First-principles data

Compound & Space group & System & Theory & Result \\
\hline
Zn$_{2}$Au$_{4}$ScMg & R$\bar{3}$m & R$\bar{3}$m ordering, 100% unlike pairs & LDA & near-Fermi-level density of states (DOS, window half-width ≈ 0.4 eV) 0.359 states/eV per atom \\
Co$_{5}$IrSc$_{6}$ & Cmmm & uniaxial strain ε = +4.5% along [001] & MS-PBEl & near-Fermi-level density of states (DOS, window half-width ≈ 0.4 eV) 0.425 states/eV per atom; spin polarization near the Fermi level 11.04 % \\